First-principles data

According to HSE06 hybrid DFT, Ti_i in Si-I (defect charge 0, total spin 1, approximate point group C3v) (remark: the ground state is unsure) has a N↑ − N↓ summed over all Si atoms of 0.71 electrons and a N↑ − N↓ summed over all Ti atoms of 1.29 electrons.